Simulation summary

The Mo<sub>In</sub>-F<sub>i</sub> associate in bixbyite In<sub>2</sub>O<sub>3</sub> (charge 0, spin 1, on the In site with 6 O at a mean 2.19 Å, about C1 symmetry, nucleus: In with 6 O at 2.13 to 2.23 Å, 3.4 Å from the atom with the most spin) was studied in DD-PBE0 on HSE06 geometries, where its C<sub>Q</sub>(¹¹⁵In) equals 115 MHz and its atomic spin population (Voronoi partitioning) equals 0.007 electrons.

Ti_Co at the Σ9 (221)[1-10] STGB in fluorite-type CoSi<sub>2</sub> (solute coverage of 0.79 nm⁻²) was studied in DFT-r2SCAN, where its shortest Ti-Si contact equals 2.53 Å, its shortest Ti-Co contact equals 2.71 Å, its Bader charge on the titanium solute equals 1.35 e and its increase in normal expansion over the pure, solute-free grain boundary equals -0.04 Å.

Within DFT-HSE06, interstitial P in Al8SbAs7 (F-43m) (an ordered alloy) (remark: a lower state may be missing; a charge may not be stable; this method missed its lab check on levels) is found to have a ZPL energy for electron capture by the +1 charge state of 0.85 eV and a reorganisation energy λ for electron capture by a centre of charge +1 of 0.92 eV.

Within r²SCAN+rVV10, one H2 molecule in GeSe<sub>2</sub> with an amorphous structure (most stable location in one simulation box, center-to-nearest-atom distance in undisturbed glass: 3.15 Å, shortest contact: H···Se 3.05 Å) (remark: not checked against measurements; a learned potential made the glass) is found to have an E(host + dissolved gas) − E(host) − E(free gas) of -0.10 eV and a ZPE correction to E<sub>sol</sub> of 0.05 eV.

Within DFT-r2SCAN, an excess Ti atom in non-crystalline Al<sub>2</sub>O<sub>3</sub> (defect charge 0, ensemble average over cells) (remark: a learned potential made the glass; charge or spin leaves the guest in some cells) is found to have a Bader charge of Ti in the initial state of the migration of 1.46 e, a M<sub>tot</sub> (initial state of migration) of 2 Bohr magnetons, a distance between Ti and the closest neighboring atom in the initial configuration for migration of 2.03 Å and a strain energy of the amorphous host at the initial state of the hop of 7.73 eV.

A C atom (in C8H19N2OW; bonded to N and 3 C; one of 2 alike) of the adsorbed product of the step O-W(NtBu)2(NMe2)* + H2O → O-W(NtBu)2(OH)* + HNMe2 (earlier: W(NtBu)2(NMe2)2 binds at O-H and loses NMe2 as HNMe2) on hydroxylated monoclinic HfO2(-111), with 2.3 terminal OH and 2.3 bridging OH per nm² (coverage 0.76 per nm²) was studied in PBEsol ΔSCF on r²SCAN+rVV10 geometries (remark: its lab check passed, but had no case like this; the product may have lower forms), where its E<sub>B</sub>(C 1s) (adsorbate-free surface E<sub>vac</sub> = 0, calibrated to one experimental line) equals 291.01 eV.

Within harmonic transition-state theory on r²SCAN+rVV10//rev-vdW-DF2, HCN* dissociation to CH* + N* on the RuAl(110) surface exposing both Al and Ru (remark: the same calculation in rev-vdW-DF2 missed its lab check on barriers; the slab's lower magnetic state isn't used) is found to have a base-10 logarithm of the forward reaction rate constant in s⁻¹ at 200 °C of -2.1, a base-10 logarithm of the forward reaction rate constant in s⁻¹ at 300 °C of 0.5, a base-10 logarithm of the forward reaction rate constant in s⁻¹ at 400 °C of 2.4, a log10 of the backward rate constant in site⁻¹ s⁻¹ at 300 °C and unit coverages of -4.5 and a log10 γ at 300 °C, γ = reaction probability per gas-surface collision of 0.0.

Zr on Al's site next to Zr on Al's site in α-Al2O3 (R-3c) (charge -1, spin 1/2, about Ci symmetry, nucleus: Zr with 6 O at 2.07 to 2.23 Å, part of the defect and with the most spin, mean of 2 alike) was studied in PBEsol on HSE06 geometries (remark: hardly checked against measurements for such a metal; much of the isotropic part may be the PAW potential's error; the isotropic part is numerically unsure by about 3 MHz; the orbital term is left out, and may be large; the isotropic part lacks core polarization), where its a<sub>iso</sub>(⁹¹Zr) equals 22.2 MHz.